First-principles data

[LDA] ZrGeO4 in F222, oxygen-site arsenic (AsO) (3-fold site), 1 in every 20, with +1.5% equibiaxial strain parallel to (110) in the ordered crystal's frame: net spin magnetic moment per cell = 1 Bohr magnetons, largest on-site spin moment = 0.315 Bohr magnetons
[r²SCAN] ordered Sc0.75Ga0.25N(100) in I4/mmm, thickness t = 9.0 Å: electron affinity (EA) = 2.7 eV
[HSE06@PBE] ordered In1.5Ga0.5O3 in R3: theoretical band-gap energy = 2.6 eV
[PET-OMat-S (machine-learned potential)] Fe3CoB2 in Fmm2: formation energy = -0.3 eV atom⁻¹
[RPBE] Sn2AsI(11-20) in R-3m, thickness t = 6.4 Å: average DOS within approximately ±0.2 eV of the Fermi level = 0.340 states/eV per atom
[PBEsol] InGaAlP3 in P3m1, gallium-site cadmium (CdGa) (site 1 of 2), on 1 of 6 sublattice sites: substitution energy = 1.3 eV
[PBEsol] Na2AgIn3S6(010) in C2/m, thickness t = 11.3 Å: surface energy = 0.5 J/m2
[PBE] Ba2ZrTiO6 in Fm-3m: ρ_calc = 6.048 g/cm³, avg. NN distance r_NN = 2.197 angstrom, lattice parameter along the a axis = 8.242 angstrom, mean Zr–neighbor distance (6 nearest neighbors) = 2.118 angstrom, mean Ti–neighbor distance (6 nearest neighbors) = 2.003 angstrom
[PBE] BaNiS2(100) in P4/nmm, thickness t = 8.8 Å: surface energy = 0.6 J/m2
[HSE06] FeAsS in P21/c, (010) surface, 5.6 Å film (remark: doubtful): electron affinity (EA) = 4.4 eV
[PBE] HgS in P3221, sulfur-site bismuth (BiS), on 1 of 12 sublattice sites: substitution energy = 1.3 eV
[r²SCAN] V2H in I41/amd: average DOS within approximately ±0.4 eV of the Fermi level = 0.655 states/eV per atom